HfSc$_{2}$O$_{5}$ in Cmcm | r²SCAN, of the electrons alone, at long wavelengths | linear birefringence: 0.039 | refractive index (RI): 1.970
Sb3Te2 in R-3m | r²SCAN+rVV10 | ρ$_{calc}$: 6.76 g/cc | signed distance to the hull of all other phases (positive above): 96 meV atom⁻¹ | atomization energy per atom: 2.67 eV/atom | electronic density of states at the Fermi level N(E$_{F}$): 0.64 per eV per atom
wurtzite-derived CdGeN$_{2}$ | derived from AMSET without the carriers' screening of phonons (r²SCAN's bands fitted to HSE06's, with spin-orbit coupling), and from the phonons' Boltzmann equation (r²SCAN) | n-type zT_max at 900 K with κ$_{lat}$ extrapolated from 300 K: 0.0492
YInB$_{2}$O$_{6}$ in R-3 | HSE06 hybrid DFT | computed smallest direct gap: 6.29 eV | computed band-gap energy (incl. SOC): 5.82 eV | ρ$_{calc}$: 4.78 g/cc | signed distance to the hull of all other phases (positive above): 17 meV atom⁻¹
I-WCu$_{2}$S$_{4}$ | an optimally tuned hybrid (PBE-based, with a spin-orbit correction) | computed energy difference ΔE$_{g}$ between the smallest direct and fundamental band gaps using the optimally tuned (OT) hybrid: 0.35 eV
Bi$_{2}$La$_{3}$Se in P-3m1 | r2SCAN meta-GGA | ρ$_{calc}$: 7.44 g/cc | signed distance to the hull of all other phases (positive above): 17 meV atom⁻¹ | atomization energy per atom: 4.76 eV/atom | electronic density of states at the Fermi level N(E$_{F}$): 0.36 per eV per atom
Zr$_{7}$Ba$_{2}$O$_{16}$ in R-3 | Boltzmann equation in the hybrid HSE06 | relative coherence contribution to the lattice thermal conductivity at 300 K (BTE, HSE06): 14.64 % | κ$_{L}$,max/κ$_{L}$,min at 300 K (HSE06, BTE): 1.31 | HSE06 lattice thermal conductivity along the least conductive direction at 300 K: 4.34 W/(m K) | HSE06-BTE average phonon linewidth normalized by frequency at 300 K: 2.68 % | mean phonon thermal conductivity at 300 K from Boltzmann transport with the HSE06 hybrid functional: 4.79 W/(m K)
NbCuTe$_{2}$ in P2$_{1}$/m | optB86b-vdW | cell volume per atom: 22.3 Å³ per atom
GaZnAgSe$_{3}$ in C222$_{1}$, temperature: 900, bands: hse06, carriers: electrons, doping: 19 | r²SCAN's bands fitted to HSE06's (with spin-orbit coupling) | input bandgap (HSE06+SOC): 1.49 eV
CuSr$_{2}$N$_{2}$ in I4/mmm, (211) facet | r2SCAN meta-GGA | work function: 2.38 eV
HgBeSe2 in I-42d, bands: hse06, direction: fastest, kelvin: 300, field: 100, length: 50 | ensemble Monte Carlo (on r²SCAN's valleys corrected by HSE06) | electron v$_{d}$,max: 1.60 10⁷ cm/s | field strength at which the electron drift velocity rises to 90% of its maximum: 31 kV/cm | field strength at which the electron drift velocity v$_{d}$ peaks: 41 kV/cm | electron velocity roll-off from the peak field E$_{p}$ to 2E_p: 29 % | electron drift velocity v$_{d}$ at E = 100 kV/cm: 1.03 10⁷ cm/s | average carrier energy for electrons under a 100 kV/cm applied field: 0.669 eV
V5Te8 in C2/m | r²SCAN+rVV10 | ρ$_{calc}$: 6.57 g/cc | signed distance to the hull of all other phases (positive above): 18 meV atom⁻¹ | atomization energy per atom: 3.99 eV/atom | electronic density of states at the Fermi level N(E$_{F}$): 0.39 per eV per atom
MnLaSbO in P4/nmm | Boltzmann equation in r²SCAN (remark: without scattering by spins) | r2SCAN Boltzmann-transport lattice thermal conductivity anisotropy (highest/lowest direction) at 300 K: 2.12 | smallest principal value of the lattice thermal conductivity tensor at 300 K from the Boltzmann transport equation with r²SCAN: 3.52 W/(m K) | direction-averaged lattice contribution to the thermal conductivity at 300 K from Boltzmann transport theory at the r2SCAN level: 6.15 W/(m K)
SrIrIn4 in Pmma | Meep, on r²SCAN | wire-grid extinction ratio (ER) at λ = 193 nm: 10.0 dB | optical transmission through the wire-grid polarizer (WGP) at 193 nm: 26 %
MnFeGa in Pnma, (103) surface | r2SCAN meta-GGA | work function: 4.36 eV
Sc3Rh5Si2 in P4/mbm | r2SCAN meta-GGA | K$_{0}$: 170 GPa